First-principles data

| Formula | Symmetry | System | expt. | Method | Remark | Result |
|---|---|---|---|---|---|---|
| tetragonal BaCaAs | I4/mmm, tetragonal | - | - | SCAN | doubtful: it includes the strain energy of another functional's geometry | heat of formation -0.9 eV per atom |
| CoB | Cmcm | - | CoB (Pnma): density = 7.25 g/cm³ (291 K) | PBEsol | - | ρ 7.636 g/cm^3; mean nearest-neighbour (NN) spacing 1.947 angstrom; cell parameter a 2.814 angstrom; cell parameter along the b axis 7.142 angstrom; c-axis length 3.018 angstrom; mean bond length between the Co site and its 7 nearest neighbours 2.093 angstrom |
| trigonal YAl3Ga2N6 | P3m1, trigonal | biaxial ε_∥ = -3.6%, (0001) plane | - | PBEsol | - | calculated electronic band gap 0.0 eV |
| Li2NiV3O10 | Pm | - | - | PBE+U | - | calculated band gap on the k-point mesh, which may exceed the true gap (0 if below 0.1 eV) 0.84 eV |
| Ni2CuAl3 | P4mm | +0.8% uniaxial strain along [001] | - | PBE | - | calculated electronic band gap 0.0 eV |
| orthorhombic MgHgF4 | Cmmm, orthorhombic | - | - | SevenNet-l3i5 (machine-learned potential) | - | volume 14 Å³ per atom |
| carbon | - | nanosheet, uniaxial strain of +1% in the sheet plane, transverse to the shortest primitive vector | - | AIREBO (force field) | - | strain energy E_s 2.376 meV per atom; uniaxial membrane stress (negative in compression) 3.093 N/m |
| cubic FeCoAgPb | F-43m, cubic | - | - | r²SCAN | - | mean Fermi velocity ⟨v_F⟩ 2.766 10⁵ m/s; highest spin magnetic moment among all atomic sites 3.115 μ_B |
| orthorhombic WRe3 | Pmma, orthorhombic | - | - | PET-OMAD-S (machine-learned potential) | - | volume 15 Å³ per atom |
| HfMnGe | P-62m | +1.5% uniaxial strain along [0001] | - | PBEsol | - | ⟨ε_⊥⟩ -0.645 % |
| L12 PdFe3 | - | - | - | PBEsol | - | total magnetic moment per atom 2.1 μ_B/atom |
| wurtzite aluminum antimonide | P6_3mc, hexagonal | +2.25% (0001) biaxial strain, out-of-plane dimension fixed | unstrained AlSb (F-43m): electron mass = 0.3 m_e (optical) | AM05 | - | electron effective mass m* 0.15 m_0 |
| wolframite-type magnesium tungstate | - | - | - | AM05 | doubtful | reciprocal of the direction-averaged inverse hole effective mass 2.427 m_0 |
| tetragonal Ti4Ir5Ni | P4/mmm, tetragonal | - | - | r2SCAN+rVV10 | - | spin polarization near the Fermi level -19.93 % |
| CdHgTe2 | P3m1 | +2% biaxial strain in the (0001) plane | - | Stillinger-Weber (force field) | - | volume 35 Å³ per atom |
| rhombohedral SrZnSeTe | R3m, rhombohedral | - | - | MACE-MPA-0 (machine-learned potential) | - | volume 28 Å³ per atom |